First-principles data

Al2AsP (P-4m2) was studied in GFN1-xTB (tight binding), where its energy of mixing from AlP and AlAs in the F-43m structure equals -28.21 meV/atom.